| Crystal | Symmetry | Case | Method | Result |
|---|---|---|---|---|
| ScPd<sub>2</sub>B (10-12) | P6<sub>2</sub>22 | - | r2SCAN | vacuum work function 3.94 eV |
| CoGaGe (201) | Pnma | no spin | r2SCAN | surface energy per unit area 1.12 J/m^2 |
| ZnBe<sub>3</sub>Se<sub>4</sub> | I-42m | - | G0W0@r²SCAN, before the exciton | calculated G₀W₀ quasiparticle gap (excitonic effects neglected) 4.18 eV |
| UO<sub>2</sub>F<sub>2</sub> | R-3m | - | r2SCAN | magnetization M 0.00 μB/atom |